According to GGA-PBEsol, trigonal Ti3GeO8 (P3m1) has a calculated density of 2.035 g/cc, a mean nearest-neighbor separation of 1.776 angstrom, a lattice parameter a of 5.830 angstrom, a length of lattice vector c of 9.541 angstrom and an average distance from Ti to its 4 nearest neighbors of 1.801 angstrom.

At the GGA-PBEsol level, SnSiGe2 (P31m) shows a calculated density of 4.873 g/cc, a mean nearest-neighbor separation of 2.459 angstrom, a lattice parameter a of 7.124 angstrom, a length of lattice vector c of 6.794 angstrom, an average distance from Ge to its 4 nearest neighbors of 2.523 angstrom and an average distance from Si to its 4 nearest neighbors of 2.491 angstrom.

At the GGA-PBEsol level, orthorhombic zirconium tantalum titanium silicide Zr2TaTiSi8 (C222) shows a calculated density of 5.823 g/cc, a mean nearest-neighbor separation of 2.587 angstrom, a lattice parameter a of 8.416 angstrom, a b-axis length of 8.738 angstrom, a length of lattice vector c of 4.932 angstrom and an average distance from Ti to its 10 nearest neighbors of 2.738 angstrom.

According to GGA-PBEsol, InGa5P3Sb3 (Pm) has a calculated density of 5.117 g/cc, a mean nearest-neighbor separation of 2.444 angstrom, a lattice parameter a of 7.162 angstrom, a b-axis length of 4.137 angstrom, a length of lattice vector c of 10.09 angstrom and a conventional unit cell angle β of 90.05 degrees.

According to GGA-PBE, In5GaSbPAs4 (Pm) has a calculated density of 5.203 g/cc, a mean nearest-neighbor separation of 2.621 angstrom, a lattice parameter a of 7.552 angstrom, a b-axis length of 4.339 angstrom, a length of lattice vector c of 10.68 angstrom and a conventional unit cell angle β of 90.10 degrees.

According to r²SCAN, tetragonal aluminum indium gallium antimonide Al2InGaSb4 (P-42m) has a calculated density of 4.905 g/cc, a mean nearest-neighbor separation of 2.695 angstrom, a lattice parameter a of 6.268 angstrom, a length of lattice vector c of 6.251 angstrom, an average distance from Al to its 4 nearest neighbors of 2.686 angstrom and an average distance from Ga to its 4 nearest neighbors of 2.678 angstrom.

According to GGA-PBE, monoclinic In4Ga6ScAlN12 (Cm) has a calculated density of 5.807 g/cc, a mean nearest-neighbor separation of 1.996 angstrom, a lattice parameter a of 11.58 angstrom, a b-axis length of 6.705 angstrom, a length of lattice vector c of 10.06 angstrom and a conventional unit cell angle β of 125.1 degrees.

At the GGA-PBE level, Al2B4P5N (Cm) shows a calculated density of 2.843 g/cc, a mean nearest-neighbor separation of 1.874 angstrom, a lattice parameter a of 5.772 angstrom, a b-axis length of 9.848 angstrom, a length of lattice vector c of 5.469 angstrom and a conventional unit cell angle β of 90.53 degrees.

According to LDA, monoclinic Sc2AlInGa2N6 (C2) has a calculated density of 6.218 g/cc, a mean nearest-neighbor separation of 2.087 angstrom, a lattice parameter a of 5.335 angstrom, a b-axis length of 9.230 angstrom, a length of lattice vector c of 5.263 angstrom and a conventional unit cell angle β of 110.3 degrees.

At the GGA-PBE level, Cu3O4 (Fd-3m) shows a calculated density of 5.835 g/cc, a mean nearest-neighbor separation of 1.962 angstrom, a lattice parameter a of 8.338 angstrom and an average distance from Cu to its 4 nearest neighbors of 1.987 angstrom.

According to GGA-PBEsol, orthorhombic Mg6SbPAs2 (Fmm2) has a calculated density of 3.063 g/cc, a mean nearest-neighbor separation of 2.634 angstrom, a lattice parameter a of 8.681 angstrom, a b-axis length of 8.862 angstrom, a length of lattice vector c of 12.64 angstrom and an average distance from P to its 6 nearest neighbors of 2.595 angstrom.

At the GGA-PBE level, LiAgS (I4/mmm) shows a calculated density of 3.521 g/cc, a mean nearest-neighbor separation of 2.384 angstrom, a lattice parameter a of 10.85 angstrom, a length of lattice vector c of 4.707 angstrom and an average distance from S to its 6 nearest neighbors of 2.456 angstrom.